{"formula": "a-In-Ga-O (cation ratio In:Ga = 2:1)", "case": "In atom (bonded to 4 O; to 5 O without the defect; 3.47 Å from the defect) at interstitial H (charge -1; as H on metal; nearest metals In at 1.8 Å, In at 2.0 Å, Ga at 2.7 Å, In at 3.5 Å and In at 3.6 Å)", "xc": "LAK on r2SCAN geometries", "remark": "such values missed their lab check, which had only other elements; a learned potential made the glass; usually not the lowest form at this charge; includes a lasting rearrangement of the glass", "nuclear quadrupole interaction constant C_Q(¹¹⁵In) [MHz]": -293}
{"formula": "a-In-Zn-O (cation ratio In:Zn = 2:1)", "case": "In atom (bonded to 6 O; 3.80 Å from the defect) at an O vacancy holding one H (charge -1; as H on metal; the missing O was bonded to 2 In and 1 Zn; nearest metals In at 1.4 Å, In at 2.0 Å, Zn at 3.1 Å, Zn at 3.2 Å and In at 3.7 Å)", "xc": "LAK on r2SCAN geometries", "remark": "such values missed their lab check, which had only other elements; a learned potential made the glass; metals trap two of the electrons, and in HSE06 such forms are almost never as stable as charge +1; includes a lasting rearrangement of the glass", "nuclear quadrupole interaction constant C_Q(¹¹⁵In) [MHz]": 206}
{"formula": "a-In–Ga–Zn–O with cation ratio In:Ga:Zn = 1:4:1", "case": "In atom (bonded to 6 O at 2.12 to 2.31 Å), defect-free, quenched sample 6", "xc": "LAK on r2SCAN geometries", "remark": "such values missed their lab check, which had only other elements; a learned potential made the glass", "nuclear quadrupole interaction constant C_Q(¹¹⁵In) [MHz]": -131}
{"formula": "a-In–Ga–Zn–O with cation ratio In:Ga:Zn = 3:1:1", "case": "In atom (bonded to 6 O at 2.11 to 2.36 Å), defect-free, quenched sample 5", "xc": "LAK on r2SCAN geometries", "remark": "such values missed their lab check, which had only other elements; a learned potential made the glass; the sign means little, as η is near 1", "nuclear quadrupole interaction constant C_Q(¹¹⁵In) [MHz]": 157}
{"formula": "a-In–Ga–Zn–O with cation ratio In:Ga:Zn = 10:1:1", "case": "In atom (bonded to 4 O and 1 H; to 5 O without the defect; 1.94 Å from the defect) at an O vacancy holding one H (charge -1; as H on metal; the missing O was bonded to 4 In; nearest metals In at 2.0 Å, In at 2.4 Å, Zn at 2.6 Å, In at 2.8 Å and In at 2.8 Å)", "xc": "HSE06 on r2SCAN geometries", "remark": "such values missed their lab check, which had only other elements; a learned potential made the glass; it may ionize in a larger cell; metals trap two of the electrons, and in HSE06 such forms are almost never as stable as charge +1; includes a lasting rearrangement of the glass", "nuclear quadrupole interaction constant C_Q(¹¹⁵In) [MHz]": 347}
{"formula": "a-In–Ga–Zn–O with cation ratio In:Ga:Zn = 3:2:1", "case": "In atom (bonded to 5 O at 2.04 to 2.21 Å), defect-free, quenched sample 7", "xc": "LAK on r2SCAN geometries", "remark": "such values missed their lab check, which had only other elements; a learned potential made the glass", "nuclear quadrupole interaction constant C_Q(¹¹⁵In) [MHz]": 128}
{"formula": "a-In-Zn-O (cation ratio In:Zn = 5:1)", "case": "In atom (bonded to 6 O; 2.95 Å from the defect) at interstitial H (charge +1; as a hydroxyl; nearest metals In at 2.5 Å, In at 2.6 Å, In at 2.7 Å, In at 2.8 Å and Zn at 2.9 Å)", "xc": "LAK on r2SCAN geometries", "remark": "such values missed their lab check, which had only other elements; a learned potential made the glass", "nuclear quadrupole interaction constant C_Q(¹¹⁵In) [MHz]": 95}
{"formula": "a-In-Ga-O (cation ratio In:Ga = 3:1)", "case": "In atom (bonded to 5 O; to 6 O without the defect; 2.92 Å from the defect) at two interstitial H from a split H2 (charge 0; as one H on metal and a hydroxyl; the metals nearest to either H are In at 1.9 Å, In at 2.4 Å, Ga at 2.4 Å, In at 2.5 Å and In at 2.9 Å)", "xc": "HSE06 on r2SCAN geometries", "remark": "such values missed their lab check, which had only other elements; a learned potential made the glass", "nuclear quadrupole interaction constant C_Q(¹¹⁵In) [MHz]": 241}